AlIn2NSb2 (space group P3m1), pressurized to 6 GPa / DFT-LDA / density of states within about 0.2 eV of the Fermi energy: 0.241 states/eV per atom
GaZn2Sc3 (space group P-3m1), (0001) in-plane biaxial strain of +1.6% / HSEsol+SOC / density of states within about 0.2 eV of the Fermi energy: 0.511 states/eV per atom / strain energy: 6.515 meV per atom / average in-plane stress (tensile positive): 3.342 GPa
PdCaN (space group P4/mmm) / r²SCAN-L / density of states within about 0.2 eV of the Fermi energy: 0.564 states/eV per atom / ⟨v_F⟩: 4.525 10⁵ m/s
Cu3AuSc4 (space group P4/mmm) / BEEF-vdW / density of states within about 0.2 eV of the Fermi energy: 0.731 states/eV per atom